Si₃₂P₄O₇₄ supercell representing PSG with Si/P = 8, reaction P-O + HCl → P-Cl + H-O of one molecule with one P-O bond, at one 1.6 Å bond picked for a low transition state, with the attacked P bonded to 4 O, and the leaving O to 2 P at an angle of 133° to the bond, at the transition state | r²SCAN+rVV10 (remark: the glass is a bond-switching model; other bonds change too; the highest of 2 saddles; a higher saddle may lie on the way) | Bader charge on P at the site of attack: 3.55 e | Bader effective charge of the departing O atom: -1.49 e | q_Bader(Cl of the molecule): -0.57 e | atoms-in-molecules (AIM) net charge of the transferred hydrogen: 0.70 e
borophosphosilicate glass with three B and two P to 14 Si (modelled as Si28B6P4O75), reaction P=O + H2O → P(OH)-OH of one molecule with one P=O bond, at one 1.46 Å bond picked for a low transition state, with the attacked P bonded to 4 O, and the double bond's O to 1 P, in the product | r²SCAN+rVV10 (remark: the glass is a bond-switching model; other bonds change too) | Bader charge on P at the site of attack: 3.74 e | Bader charge on the O atom of the double bond: -1.44 e | q_Bader(O of the molecule): -1.44 e | atoms-in-molecules (AIM) net charge of the transferred hydrogen: 0.69 e